Computed values

r2SCAN+rVV10 gives BaMg2P2 (P-3m1, trigonal) an atomic volume of 24.9 Å³ per atom.
r2SCAN+rVV10 predicts that LaPtIn (P-62m, hexagonal) has a bulk modulus B of 98 GPa.
G0W0 with spin-orbit coupling gives Mg3OsH6 (Amm2, orthorhombic) a calculated VBM–CBM gap of 2.49 eV.
GGA-PBE predicts that sulfur (S) (P3121, trigonal) (without spin polarization) has a formation energy of 0.04 eV per atom. When S (monoclinic, P21/c) is measured, the formation enthalpy is 0.3 kJ/mol (relative to orthorhombic S).
r²SCAN gives YTa4Fe8 (P6/mmm, hexagonal) (remark: the magnetic order is undecided) a net spin moment of 0.00 μ_B/atom.
r2SCAN+rVV10 predicts that KSrTiOsO6 (F-43m, cubic) has a mass density of 6.46 g/cm3, a decomposition energy ΔE_d (compound minus competing phases) of -2 meV atom⁻¹, an atomization energy per atom of 5.87 eV per atom and a density of states at the Fermi level of 0.09 per eV per atom.
r2SCAN+rVV10 predicts that LaLuSe3 (Pnma, orthorhombic) (without spin polarization) has an atomic volume of 27.1 Å³ per atom.
GGA-PBE gives Pb3I5Br (P-1, triclinic) a net spin moment of 0.00 μ_B/atom.
GGA-PBEsol predicts that HfVFe2 (Fm-3m, cubic) has a net spin moment of 0.23 μ_B/atom.
GGA-PBE gives LiPd2Al (Fm-3m, cubic) a mass density of 7.46 g/cm3, a decomposition energy ΔE_d (compound minus competing phases) of -130 meV atom⁻¹, an atomization energy per atom of 3.92 eV per atom and a density of states at the Fermi level of 0.44 per eV per atom.
PBE0 gives LiMgF3 (C2/m, monoclinic) a net spin moment of 0.00 μ_B/atom.
r2SCAN+rVV10 predicts that NaTlTe2 (I-42d, tetragonal) has a rigidity modulus of 4 GPa and a tensile modulus of 11 GPa.